Calculated properties

DFT-LDA gives ZrO$_2$:Al,Y (P21/c monoclinic), Al on 3.12% and Y on 3.12% of cation sites, compensating vacancies on 1.56% of O sites (stress-free, Zr$_{30}$AlYO$_{63}$ SQS supercell, one configuration) a mean static dielectric constant at fixed strain of 19.4, an ε$_{min}$^S (static, smallest principal value) of 16.4, a second-largest principal static permittivity at constant strain of 20.3 and a highest principal static k value at fixed strain of 21.5.
DFT-LDA gives t-phase (P42/nmc) Hf$_{0.5}$Zr$_{0.5}$O$_2$ with Ge dopants on 3.12% of cation sites and non-charge-compensating vacancies on 3.12% of O sites (stress-free, Zr$_{16}$Hf$_{15}$GeO$_{62}$ SQS supercell, one configuration) (remark: the same calculation in r2SCAN+rVV10 missed its lab check; linear only in small fields; functionals disagree widely) a mean static dielectric constant at fixed strain of 43.7, an ε$_{min}$^S (static, smallest principal value) of 21.3, a second-largest principal static permittivity at constant strain of 51.4 and a highest principal static k value at fixed strain of 58.6.
DFT (PBEsol) predicts that monoclinic (P21/c) HfO$_2$ with Nb on 12.5% of cation sites and N on 6.25% of anion sites (stress-free, Hf$_{28}$Nb$_4$O$_{60}$N$_4$ SQS supercell, one configuration) has a mean static dielectric constant at fixed strain of 20.6, an ε$_{min}$^S (static, smallest principal value) of 16.3, a second-largest principal static permittivity at constant strain of 22.1 and a highest principal static k value at fixed strain of 23.3.
DFT-LDA predicts that monoclinic ZrO$_2$, space group P21/c, doped with lanthanum (6.25% of cation sites) and containing 1.56% compensating oxygen vacancies (coherent with the (001) plane of the polar phase at +2% biaxial strain, in its own most stable orientation, one SQS supercell (Zr$_{30}$La$_2$O$_{63}$)) (remark: not checked against measurements) has a mean static dielectric constant at fixed strain of 20.6, a static relative permittivity perpendicular to the film, strain fixed, long and twofold axes in-plane of 24.0, an orientationally averaged ε$_∞$ of 5.23, an ε$_{min}$^S (static, smallest principal value) of 17.4, a second-largest principal static permittivity at constant strain of 20.4 and a highest principal static k value at fixed strain of 24.1.
r2SCAN+rVV10 gives monoclinic HfO$_2$, space group P21/c, doped with scandium (6.25% of cation sites) and containing 1.56% compensating oxygen vacancies (coherent with the (111) plane of the polar phase at +3% biaxial strain, in its own most stable orientation, one SQS supercell (Hf$_{30}$Sc$_2$O$_{63}$)) (remark: not checked against measurements) a mean static dielectric constant at fixed strain of 18.3, a static ε$_{zz}$ at fixed strain, z along the film normal, the long axis at about 55° and the twofold axis at about 55° to z, and z within the obtuse angle of 18.4, an orientationally averaged ε$_∞$ of 4.65, an ε$_{min}$^S (static, smallest principal value) of 15.3, a second-largest principal static permittivity at constant strain of 18.9 and a highest principal static k value at fixed strain of 20.8.
DFT (PBEsol) gives perovskite SrZrO3 ((001) film at +1% biaxial strain, space group Pnma, pseudocubic axes a ≤ b, single domain at 0 K and fixed strain) (remark: not checked against measurements) a directionally averaged static relative permittivity ε$_r$ of 41.3, a static k value in the film thickness direction of 38.0, a static dielectric constant along a of 42.9, a zero-frequency dielectric constant for E ∥ b of 42.9 and a static k value in the c direction of 38.0.
r2SCAN meta-GGA predicts that strontium-doped HfO$_2$ in the polar Pca2_1 phase, Sr on 6.25% of cation sites with compensating V_O on 3.12% of O sites ((001) film, -2% epitaxial strain, one Hf$_{30}$Sr$_2$O$_{62}$ SQS supercell) (remark: not checked against measurements) has a mean static dielectric constant at fixed strain of 20.3, a low-frequency dielectric constant along the growth direction at constant strain of 22.3, an orientationally averaged ε$_∞$ of 4.62, a clamped static relative permittivity along a (long axis) of 18.5, a clamped static relative permittivity along b of 20.2 and a low-frequency dielectric constant along [001], the polar axis, at constant strain of 22.3.
DFT (PBEsol) predicts that cobalt-doped ZrO$_2$ in the polar Pca2_1 phase, Co on 6.25% of cation sites with compensating V_O on 3.12% of O sites (stress-free, Zr$_{30}$Co$_2$O$_{62}$ SQS supercell, one configuration) has a mean static dielectric constant at fixed strain of 26.3, a clamped static relative permittivity along a (long axis) of 22.3, a clamped static relative permittivity along b of 27.7 and a low-frequency dielectric constant along [001], the polar axis, at constant strain of 28.8.